Computed values

Formula & Symmetry & Method & Atomic volume [Å³ per atom] \\
\hline
AlZnMn4C2 & P-6m2 & r2SCAN & 11.4 \\